Calculated properties

When Zr3CoGe2 in Pnma is calculated with DFT (r2SCAN), the calculated density is 7.21 g/cc, the formation energy with respect to competing phases is 29 meV/atom, the cohesive energy is 5.66 eV/atom and the density of states at the Fermi energy is 0.53 per eV per atom.
We ran DFT (r2SCAN) on FeNi15Sb4 in P2_1/m and found that its calculated density is 9.67 g/cc, its formation energy with respect to competing phases is 49 meV/atom, its cohesive energy is 4.31 eV/atom and its density of states at the Fermi energy is 0.71 per eV per atom.
We ran DFT (r2SCAN) on chrysoberyl (BeAl2O4) and found that its calculated density is 3.71 g/cc, its formation energy with respect to competing phases is -16 meV/atom and its cohesive energy is 6.42 eV/atom. As measured, BeAl2O4 (Pnma) has a density of 3.69 g/cm³ (olivine, single crystal).
When Na4UMo4O16 in I4_1/a is calculated with DFT (r2SCAN), the calculated density is 4.27 g/cc, the formation energy with respect to competing phases is -7 meV/atom and the cohesive energy is 5.51 eV/atom.
We ran DFT (r2SCAN) on SrSiTeO6 in P312 and found that its calculated density is 4.88 g/cc, its formation energy with respect to competing phases is 9 meV/atom and its cohesive energy is 5.17 eV/atom.
We ran r2SCAN+rVV10 on Li2Ba5W3O15 in P6_3mc and found that its calculated density is 7.34 g/cc, its formation energy with respect to competing phases is -21 meV/atom and its cohesive energy is 6.21 eV/atom.
We ran DFT (r2SCAN) on Pd2As in Cmc2_1 and found that its calculated density is 10.18 g/cc, its formation energy with respect to competing phases is 1 meV/atom, its cohesive energy is 4.06 eV/atom and its density of states at the Fermi energy is 0.28 per eV per atom. In experiments on Pd2As (palladoarsenide, monoclinic, P2/m), the density is 10.13 g/cm³.
We ran DFT (r2SCAN) on BaLaN4 in C2 and found that its calculated density is 5.64 g/cc, its formation energy with respect to competing phases is 31 meV/atom, its cohesive energy is 5.02 eV/atom and its density of states at the Fermi energy is 0.53 per eV per atom.
When AgZn2BO4 in I-42m is calculated with DFT (r2SCAN), the calculated density is 6.25 g/cc, the formation energy with respect to competing phases is 45 meV/atom and the cohesive energy is 4.52 eV/atom.
We ran DFT (r2SCAN) on Bi15GaV16O64 in I-4m2 and found that its calculated density is 6.19 g/cc, its formation energy with respect to competing phases is 22 meV/atom and its cohesive energy is 5.17 eV/atom.
We ran r2SCAN+rVV10 on Ta4SiTe4 in Pbam and found that its calculated density is 8.90 g/cc, its formation energy with respect to competing phases is -76 meV/atom, its cohesive energy is 5.93 eV/atom and its density of states at the Fermi energy is 0.08 per eV per atom.
We ran DFT (r2SCAN) on ScAlO3 perovskite in Pnma and found that its calculated density is 4.29 g/cc, its formation energy with respect to competing phases is 15 meV/atom and its cohesive energy is 6.80 eV/atom. As measured, it has a density of 4.28 g/cm³ (perovskite).
We ran DFT (r2SCAN) on TaMn3Ni12 in P4/mmm and found that its calculated density is 9.55 g/cc, its formation energy with respect to competing phases is 8 meV/atom, its cohesive energy is 4.82 eV/atom and its density of states at the Fermi energy is 0.55 per eV per atom.
We ran DFT (r2SCAN) on InGaO3 in Ibca and found that its calculated density is 6.73 g/cc, its formation energy with respect to competing phases is 66 meV/atom and its cohesive energy is 4.66 eV/atom.
When Al4AsP3 in Amm2 is calculated with r2SCAN+rVV10, the calculated density is 2.73 g/cc, the formation energy with respect to competing phases is 5 meV/atom and the cohesive energy is 4.28 eV/atom.
We ran DFT (r2SCAN) on Hf5N4 in I4/m (spin polarization neglected) and found that its calculated density is 13.64 g/cc, its cohesive energy is 7.43 eV/atom and its density of states at the Fermi energy is 0.443 per eV per atom.
When BaRu3O12 in R3c is calculated with DFT (r2SCAN), the calculated density is 2.96 g/cc, the formation energy with respect to competing phases is 123 meV/atom, the cohesive energy is 4.49 eV/atom and the density of states at the Fermi energy is 0.75 per eV per atom.
When Ti2Ir6B in Fm-3m is calculated with DFT (r2SCAN), the calculated density is 16.98 g/cc, the formation energy with respect to competing phases is 5 meV/atom, the cohesive energy is 7.24 eV/atom and the density of states at the Fermi energy is 0.33 per eV per atom.
We ran DFT (r2SCAN) on CaNi5Si3 in Cmcm and found that its calculated density is 5.67 g/cc, its formation energy with respect to competing phases is -16 meV/atom, its cohesive energy is 4.97 eV/atom and its density of states at the Fermi energy is 0.43 per eV per atom.
When Ba2YCoO5 in P2_1/c is calculated with DFT (r2SCAN), the calculated density is 5.60 g/cc, the formation energy with respect to competing phases is 3 meV/atom and the cohesive energy is 5.77 eV/atom.
When CsGeVS5 in P-1 is calculated with DFT (r2SCAN), the calculated density is 3.18 g/cc, the formation energy with respect to competing phases is 63 meV/atom and the cohesive energy is 3.85 eV/atom.
We ran DFT (r2SCAN) on BaRu2Sb2 in I4/mmm and found that its calculated density is 7.86 g/cc, its formation energy with respect to competing phases is 50 meV/atom, its cohesive energy is 4.47 eV/atom and its density of states at the Fermi energy is 0.32 per eV per atom.
We ran DFT (r2SCAN) on Nb6Co16Ge7 in Fm-3m and found that its calculated density is 9.09 g/cc, its formation energy with respect to competing phases is 111 meV/atom, its cohesive energy is 5.09 eV/atom and its density of states at the Fermi energy is 0.44 per eV per atom.
When Sc3Ni2 in R-3 is calculated with DFT (r2SCAN), the calculated density is 4.65 g/cc, the formation energy with respect to competing phases is 36 meV/atom, the cohesive energy is 4.63 eV/atom and the density of states at the Fermi energy is 1.22 per eV per atom.
When Nb3MoSe8 in P6_3/mmc is calculated with r2SCAN+rVV10, the calculated density is 6.48 g/cc, the formation energy with respect to competing phases is 16 meV/atom, the cohesive energy is 4.92 eV/atom and the density of states at the Fermi energy is 0.53 per eV per atom.
We ran DFT (r2SCAN) on AcGaN in R-3m and found that its calculated density is 8.14 g/cc, its formation energy with respect to competing phases is -35 meV/atom, its cohesive energy is 4.77 eV/atom and its density of states at the Fermi energy is 0.05 per eV per atom.
When LaBi5O9 in Cm is calculated with r2SCAN+rVV10, the calculated density is 8.89 g/cc, the formation energy with respect to competing phases is 73 meV/atom and the cohesive energy is 4.54 eV/atom.
We ran r2SCAN+rVV10 on cubic Ti2C and found that its calculated density is 4.50 g/cc, its formation energy with respect to competing phases is 8 meV/atom, its cohesive energy is 6.61 eV/atom and its density of states at the Fermi energy is 0.38 per eV per atom.
When YCu2Te3 in C2/m is calculated with r2SCAN+rVV10, the calculated density is 6.18 g/cc, the formation energy with respect to competing phases is 59 meV/atom, the cohesive energy is 4.04 eV/atom and the density of states at the Fermi energy is 0.42 per eV per atom.
When NiIr3B3 in R-3 is calculated with DFT (r2SCAN), the calculated density is 14.46 g/cc, the formation energy with respect to competing phases is 50 meV/atom, the cohesive energy is 6.59 eV/atom and the density of states at the Fermi energy is 0.38 per eV per atom.
When GdThBi2 in R-3m is calculated with DFT (r2SCAN), the calculated density is 10.06 g/cc, the formation energy with respect to competing phases is 0 meV/atom, the cohesive energy is 4.56 eV/atom and the density of states at the Fermi energy is 0.51 per eV per atom.
When Ni2CrSe4 in Imma is calculated with DFT (r2SCAN), the calculated density is 6.15 g/cc, the formation energy with respect to competing phases is 23 meV/atom, the cohesive energy is 3.78 eV/atom and the density of states at the Fermi energy is 0.40 per eV per atom.